First-principles data

- monoclinic ZrO2 (space group P21/c), F on O's site next to interstitial F, in its lowest form at each charge: DFT-HSE06 (remark: the supercell may bias an open shell's anisotropy; not checked against measurements) min eig(P_ij), elastic dipole tensor, q = +1, E_F − E_VBM = 0 (positive for expansion) 0.3 eV, median eigenvalue of P_ij for q = +1 and E_F = E_v (positive = lattice expansion) 3.9 eV, elastic dipole tensor, max. principal value (q = +1, E_F at VBM, > 0 for expansion) 8.4 eV
- monoclinic HfO2 (space group P21/c), defect pair of a nitrogen-for-oxygen substitution and the hydrogen interstitial, in its lowest form at each charge: DD-r2SCAN (remark: the pair may not be bound; not checked against measurements) min eig(P_ij), elastic dipole tensor, q = -2, E_F − E_VBM = 0 (positive for expansion) 0.8 eV, median eigenvalue of P_ij for q = -2 and E_F = E_v (positive = lattice expansion) 6.2 eV, elastic dipole tensor, max. principal value (q = -2, E_F at VBM, > 0 for expansion) 16.2 eV
- InGaZnO4 (space group P2/m), gold-for-gallium substitution, with its cations ordered, in its lowest form at each charge: DD-r2SCAN (remark: not checked against measurements) lowest principal value of the force dipole tensor at defect charge q = 0 (positive when it dilates the crystal) 6.3 eV, intermediate eigenvalue of the elastic dipole tensor in charge state 0 (positive for lattice expansion) 8.8 eV, largest eigenvalue of the defect force-dipole tensor at charge 0 (positive when the defect expands the lattice) 16.6 eV
- diamond cubic Si (space group Fd-3m), defect pair of a vacancy and the fluorine interstitial, in its lowest form at each charge: DFT-r2SCAN lowest principal value of the force dipole tensor at defect charge q = 0 (positive when it dilates the crystal) -14.5 eV, intermediate eigenvalue of the elastic dipole tensor in charge state 0 (positive for lattice expansion) 0.8 eV, largest eigenvalue of the defect force-dipole tensor at charge 0 (positive when the defect expands the lattice) 7.0 eV
- cubic Sc2O3 (space group Ia-3), oxygen divacancy, in its lowest form at each charge: DFT-r2SCAN (remark: the supercell may bias an open shell's anisotropy; not checked against measurements) min eig(P_ij), elastic dipole tensor, q = +1, E_F − E_VBM = 0 (positive for expansion) -1.8 eV, median eigenvalue of P_ij for q = +1 and E_F = E_v (positive = lattice expansion) 1.4 eV, elastic dipole tensor, max. principal value (q = +1, E_F at VBM, > 0 for expansion) 3.5 eV
- theta-TaN (space group P-6m2), tungsten-for-tantalum substitution: DFT-PBEsol (remark: not checked against measurements) lowest principal value of the force dipole tensor (positive when it dilates the crystal) -4.1 eV, second-largest principal component of the elastic dipole tensor (positive if the defect expands the lattice) -3.4 eV, largest principal value of the elastic dipole tensor (positive for lattice expansion) -3.4 eV
- alpha-Al2O3 (space group R-3c), defect pair of a carbon-for-oxygen substitution and a vacant oxygen site, in its lowest form at each charge: DFT-HSE06 (remark: not checked against measurements) min eig(P_ij), elastic dipole tensor, q = +2, E_F − E_VBM = 0 (positive for expansion) -0.8 eV, median eigenvalue of P_ij for q = +2 and E_F = E_v (positive = lattice expansion) 6.0 eV, elastic dipole tensor, max. principal value (q = +2, E_F at VBM, > 0 for expansion) 15.8 eV
- diamond-cubic Ge (space group Fd-3m), interstitial Fe, in its lowest form at each charge: DFT-HSE06 min eig(P_ij), elastic dipole tensor, q = +1, E_F − E_VBM = 0 (positive for expansion) 3.9 eV, median eigenvalue of P_ij for q = +1 and E_F = E_v (positive = lattice expansion) 3.9 eV, elastic dipole tensor, max. principal value (q = +1, E_F at VBM, > 0 for expansion) 5.1 eV
- HfSiO4 (space group I41/amd), vacant oxygen site, in its lowest form at each charge: DFT-r2SCAN (remark: the spin is unsure; not checked against measurements) min eig(P_ij), elastic dipole tensor, q = -2, E_F − E_VBM = 0 (positive for expansion) -1.7 eV, median eigenvalue of P_ij for q = -2 and E_F = E_v (positive = lattice expansion) 1.5 eV, elastic dipole tensor, max. principal value (q = -2, E_F at VBM, > 0 for expansion) 7.5 eV
- A-La2O3, nitrogen interstitial, in the lowest form on its migration path: DFT-r2SCAN (remark: not checked against measurements) min eig(P_ij), elastic dipole tensor, q = -3, E_F − E_VBM = 0 (positive for expansion) 6.8 eV, median eigenvalue of P_ij for q = -3 and E_F = E_v (positive = lattice expansion) 17.7 eV, elastic dipole tensor, max. principal value (q = -3, E_F at VBM, > 0 for expansion) 17.7 eV
- rutile SnO2 (space group P42/mnm), Ru on Sn's site, in its lowest form at each charge: DD-r2SCAN (remark: the supercell may bias an open shell's anisotropy; not checked against measurements) lowest principal value of the force dipole tensor at defect charge q = 0 (positive when it dilates the crystal) -6.3 eV, intermediate eigenvalue of the elastic dipole tensor in charge state 0 (positive for lattice expansion) -5.9 eV, largest eigenvalue of the defect force-dipole tensor at charge 0 (positive when the defect expands the lattice) -4.7 eV
- C54-TiSi2, defect pair of a platinum-for-titanium substitution and a vacant titanium site, in the lowest form on its migration path: DFT-PBEsol (remark: a rival form or path lies close; not checked against measurements) lowest principal value of the force dipole tensor (positive when it dilates the crystal) -9.6 eV, second-largest principal component of the elastic dipole tensor (positive if the defect expands the lattice) -5.7 eV, largest principal value of the elastic dipole tensor (positive for lattice expansion) -1.0 eV
- 4H-SiC (space group P63mc), interstitial Rh, in its lowest form at each charge: DFT-HSE06 (remark: the spin is unsure; not checked against measurements) min eig(P_ij), elastic dipole tensor, q = +1, E_F − E_VBM = 0 (positive for expansion) 14.5 eV, median eigenvalue of P_ij for q = +1 and E_F = E_v (positive = lattice expansion) 24.4 eV, elastic dipole tensor, max. principal value (q = +1, E_F at VBM, > 0 for expansion) 24.4 eV
- L12 Al3Sc (space group Pm-3m), Be on Sc's site: DFT-r2SCAN (remark: not checked against measurements) lowest principal value of the force dipole tensor (positive when it dilates the crystal) -3.4 eV, second-largest principal component of the elastic dipole tensor (positive if the defect expands the lattice) -3.4 eV, largest principal value of the elastic dipole tensor (positive for lattice expansion) -3.1 eV
- zinc-blende GaP (space group F-43m), Si on Ga's site next to a vacancy of P, in its lowest form at each charge: DFT-r2SCAN (remark: the pair may not be bound; not checked against measurements) min eig(P_ij), elastic dipole tensor, q = +2, E_F − E_VBM = 0 (positive for expansion) 0.6 eV, median eigenvalue of P_ij for q = +2 and E_F = E_v (positive = lattice expansion) 0.6 eV, elastic dipole tensor, max. principal value (q = +2, E_F at VBM, > 0 for expansion) 1.5 eV
- anatase TiO2 (space group I41/amd), defect pair of an aluminum-for-titanium substitution and a vacant oxygen site, in its lowest form at each charge: DD-r2SCAN (remark: the supercell may bias an open shell's anisotropy; not checked against measurements) min eig(P_ij), elastic dipole tensor, q = +2, E_F − E_VBM = 0 (positive for expansion) 0.5 eV, median eigenvalue of P_ij for q = +2 and E_F = E_v (positive = lattice expansion) 7.7 eV, elastic dipole tensor, max. principal value (q = +2, E_F at VBM, > 0 for expansion) 10.0 eV
- β-Si3N4, lead-for-silicon substitution, in its lowest form at each charge: DFT-r2SCAN (remark: not checked against measurements) lowest principal value of the force dipole tensor at defect charge q = 0 (positive when it dilates the crystal) 20.6 eV, intermediate eigenvalue of the elastic dipole tensor in charge state 0 (positive for lattice expansion) 25.1 eV, largest eigenvalue of the defect force-dipole tensor at charge 0 (positive when the defect expands the lattice) 25.7 eV
- HfZrO4 (space group Pc), defect pair of a carbon-for-oxygen substitution and a vacant oxygen site, an ordered alloy, in its lowest form at each charge: DFT-HSE06 (remark: not checked against measurements) min eig(P_ij), elastic dipole tensor, q = +2, E_F − E_VBM = 0 (positive for expansion) 0.8 eV, median eigenvalue of P_ij for q = +2 and E_F = E_v (positive = lattice expansion) 5.6 eV, elastic dipole tensor, max. principal value (q = +2, E_F at VBM, > 0 for expansion) 7.3 eV
- hexagonal GaN, oxygen-for-nitrogen substitution, in its lowest form at each charge: DFT-HSE06 (remark: not checked against measurements) min eig(P_ij), elastic dipole tensor, q = +1, E_F − E_VBM = 0 (positive for expansion) -1.0 eV, median eigenvalue of P_ij for q = +1 and E_F = E_v (positive = lattice expansion) 1.9 eV, elastic dipole tensor, max. principal value (q = +1, E_F at VBM, > 0 for expansion) 1.9 eV
- cubic Y2O3, oxygen interstitial, in its lowest form at each charge: DD-r2SCAN (remark: the supercell may bias an open shell's anisotropy; not checked against measurements) min eig(P_ij), elastic dipole tensor, q = +1, E_F − E_VBM = 0 (positive for expansion) 4.2 eV, median eigenvalue of P_ij for q = +1 and E_F = E_v (positive = lattice expansion) 7.7 eV, elastic dipole tensor, max. principal value (q = +1, E_F at VBM, > 0 for expansion) 13.3 eV
- CuAu-I ordered InGaAs2 (space group P-4m2), Co on Ga's site, an ordered alloy, in its lowest form at each charge: DFT-r2SCAN (remark: not checked against measurements) min eig(P_ij), elastic dipole tensor, q = -1, E_F − E_VBM = 0 (positive for expansion) -2.8 eV, median eigenvalue of P_ij for q = -1 and E_F = E_v (positive = lattice expansion) -2.8 eV, elastic dipole tensor, max. principal value (q = -1, E_F at VBM, > 0 for expansion) -0.9 eV
- Al (space group Fm-3m), Ge on Al's site next to a vacancy of Al, in the lowest form on its migration path: RPBE (remark: the same calculation in PBEsol missed its lab check) lowest principal value of the force dipole tensor (positive when it dilates the crystal) -1.8 eV, second-largest principal component of the elastic dipole tensor (positive if the defect expands the lattice) -1.5 eV, largest principal value of the elastic dipole tensor (positive for lattice expansion) -1.2 eV
- wurtzite AlN (space group P63mc), B on Al's site next to Si on Al's site, in its lowest form at each charge: DFT-r2SCAN (remark: not checked against measurements) min eig(P_ij), elastic dipole tensor, q = +1, E_F − E_VBM = 0 (positive for expansion) -20.6 eV, median eigenvalue of P_ij for q = +1 and E_F = E_v (positive = lattice expansion) -14.2 eV, elastic dipole tensor, max. principal value (q = +1, E_F at VBM, > 0 for expansion) -6.5 eV
- Ta (space group Im-3m), Ni on Ta's site next to a vacancy of Ta, in the lowest form on its migration path: DFT-r2SCAN (remark: the same calculation in PBEsol missed its lab check) lowest principal value of the force dipole tensor (positive when it dilates the crystal) -20.2 eV, second-largest principal component of the elastic dipole tensor (positive if the defect expands the lattice) -20.2 eV, largest principal value of the elastic dipole tensor (positive for lattice expansion) -19.6 eV